Calculated properties

Compound & System & Functional & Electronic density of states near the Fermi level (within about 0.2 eV) [states/eV per atom] & ⟨v$_{F}$⟩ [10⁵ m/s] & Degree of spin polarisation around E$_{F}$ [%] & Maximum local spin moment [μB] \\
\hline
full-Heusler CrCo$_{2}$Al & under biaxial strain of +0.5% in the (111) plane & LDA & 1.065 & 1.208 & 95.82 & 1.388 \\